DFT results

1. O3-NaTiO2 (space group R-3m), Hf substituting for Ti, 14.3% Hf: DFT (PBE) average DOS within approximately ±0.4 eV of the Fermi level 0.434 states/eV per atom
2. ordered Ge0.5Si0.5O2 (space group #65), substitutional N impurity at the O site (next to 2 Ge and 1 Si), 1 out of 16: DFT (PBE) cell spin magnetic moment 1 μB
3. Pt2Al3 (space group #164), (0001)-oriented surface, 10.5 Å slab: EAM (force field) specific surface energy 0.86 J/m2
4. Ti2AsPCl2 (space group #6), 2D sheet, 1L: DFT (LDA) (remark: doubtful) VBM depth below vacuum 5.38 eV
5. WMoO4 (space group Cmmm), (010) surface, 3.5 Å film: DFT (r2SCAN) (remark: doubtful: it includes the strain energy of another functional's geometry) specific surface energy 1.57 J/m2
6. Ba3Sr3P4O16 (space group #12), substitutional N impurity at the O site (site 1 of 6), 1 out of 16: DFT (PBEsol) substitutional energy 5.23 eV
7. InGa3Sb3As (space group #38), neutral vacancy on the Ga sublattice (next to 2 As and 2 Sb), 32-atom supercell, referenced to the pure elements: DFT (r2SCAN) formation enthalpy 2.26 eV
8. ordered GeSe0.75Te0.25, substitutional Al impurity at the Ge site (next to 2 Se and 1 Te) in a sheet, 1 out of 16: WC (remark: doubtful) E_vac − EF 3.91 eV
9. magnesium monoxide (MgO), (110)-oriented surface, 10.5 Å slab: DFT (PBE) conduction band minimum below the vacuum level 2.60 eV; vs measured: MgO (Fm-3m): electron affinity 1.2 eV
10. CuAl2-type chromium diantimonide, neutral Sb antisite on the Cr site, 24-atom cell, Cr-rich growth conditions: AM05 (remark: doubtful: it includes the strain energy of another functional's geometry) formation enthalpy 1.86 eV
11. PdAu2Ag (space group #10): DFT (PBE) average DOS within approximately ±0.4 eV of the Fermi level 0.336 states/eV per atom
12. In4GaSb3As2 (space group #8): rSCAN (remark: doubtful: it includes the strain energy of another functional's geometry) formation energy referenced to the Imm2 phases of In4GaSb5 and In4GaAs5 12.32 meV per atom
13. H4NF (space group #186), substitutional O impurity at the F site, O doping level: 25%: DFT (LDA) theoretical max. energy gap near EF 4.303 eV, theoretical highest occupied to lowest unoccupied eigenvalue gap 0.000 eV
14. ordered In0.25Al0.75, (0001)-oriented slab, thickness of about 8 Å, with substitution of the outermost In by Ag: DFT (PBE) average nearest-neighbour interatomic distance 2.908 Å, height difference Δz between the highest and lowest atoms 4.931 Å, nearest-neighbour separation between a substitutional atom and the host film 2.865 Å
15. Ba3HfSn2O9 (space group P4/mmm), neutral O vacancy (site 4 of 4), 30-atom cell: DFT (PBEsol) theoretical highest occupied to lowest unoccupied eigenvalue gap 0.000 eV
16. wolframite-type ScTaO4 (space group P2/c), (010) surface, 17.0 Å film: B3LYP VBM depth below vacuum 8.19 eV
17. GaAlNP (space group #156), (11-20)-oriented surface, 5.2 Å slab: HSEsol conduction band minimum below the vacuum level 3.86 eV
18. WMoSSe3 (space group P3m1), Sb substituting for Mo, 1 in 4: PET-OMat-S+D3(BJ) (machine-learned potential) substitutional energy 4.59 eV
19. ordered Al0.5Ga0.5N (space group #123): DFT (PBE) (remark: doubtful: it includes the strain energy of another functional's geometry) formation energy referenced to the Fm-3m phases of AlN and GaN 38.57 meV per atom
20. SnSi2CGe2 (space group #44), (100)-oriented surface, 3.8 Å slab: r2SCAN+rVV10 VBM depth below vacuum 5.15 eV
21. Ca2NiH4 (space group #65), substitutional Li impurity at the Ca site, 1 out of 8: PET-MAD-S 1.6 (machine-learned potential) substitutional energy 0.64 eV
22. ZrTaMo2Si8 (space group #21): DFT (PBEsol) formation energy from the elements -0.53 eV per atom
23. ZrPtGe2 (space group #31): r2SCAN+SOC theoretical electronic band gap 0.00 eV
24. ordered Sn0.5Ge0.5 (space group #166), (0001)-oriented surface, H-passivated thin film, t = 21.5 Å: DFT (PBE) (remark: doubtful: the k-points may have missed a band edge, or a crossing of bands) conduction band minimum below the vacuum level 4.63 eV